Calculated properties

| Crystal | Symmetry | Theory | Result |
|---|---|---|---|
| Mn3SbTe3 | P63/m | r2SCAN+rVV10 | electron occupation of the 3d subshell per manganese atom 5.5; centre of gravity of the occupied Mn 3d states with respect to the Fermi energy -3.65 eV; electron occupation of the 5s subshell per antimony atom 1.8; centre of gravity of the occupied Sb 5s states with respect to the Fermi energy -9.66 eV; electron occupation of the 5p subshell per antimony atom 3.6; centre of gravity of the occupied Sb 5p states with respect to the Fermi energy -3.44 eV |
| At1 Li10 N3 | P-6m2 | DFT (r2SCAN) | electron occupation of the 2p subshell per nitrogen atom 4.9; barycentre of the filled part of the N 2p band referenced to the valence band edge E_v -0.70 eV; electron occupation of the 6p subshell per astatine atom 5.5; barycentre of the filled part of the At 6p band referenced to the valence band edge E_v -3.47 eV |